Calculated properties

Mg2Cd2STe3 [Cm], biaxial ε_∥ = -2.4%, (001) plane by BEEF-vdW -> strain energy E_s 6.258 meV atom⁻¹, average in-plane stress (tensile positive) -1.212 GPa
CsRbCd2P2 [P4mm], +1.6% biaxial strain parallel to (001), zero out-of-plane strain by r2SCAN+D4+SOC -> strain energy E_s 3.451 meV atom⁻¹, average in-plane stress (tensile positive) 1.157 GPa
1T-SnSe2 [P-3m1], shear strain of +3% between the [11-20] and [1-100] directions by optB88-vdW -> strain energy E_s 2.604 meV atom⁻¹, shearing stress 1.017 GPa
GeS2 [Fdd2], -1.6% uniaxial deformation along [010] by DFT-r2SCAN (remark: doubtful: it relaxed to a cell whose proportions differ from the given one's by over 8%) -> strain energy E_s 1.110 meV atom⁻¹, tension-positive uniaxial stress -1.025 GPa
CaCuPtSi2 [I-4m2], biaxial ε_∥ = +1.2%, (001) plane by PET-OMAD-S (machine-learned potential) -> strain energy E_s 1.981 meV atom⁻¹, average in-plane stress (tensile positive) 1.627 GPa
YScAu2Ge2 [P3m1], +1.6% biaxial strain in the (0001) plane by PET-OMat-S (machine-learned potential) -> strain energy E_s 6.413 meV atom⁻¹, average in-plane stress (tensile positive) 3.127 GPa
In5As4Sb [R3m], +1.5% uniaxial strain along [11-20], other dimensions held by DFT-r2SCAN -> strain energy E_s 1.815 meV atom⁻¹, tension-positive uniaxial stress 1.331 GPa
YNiB2 [Amm2], +1.5% uniaxial strain along [100] by CHGNet 0.3.0 (machine-learned potential) -> strain energy E_s 1.198 meV atom⁻¹, tension-positive uniaxial stress 1.948 GPa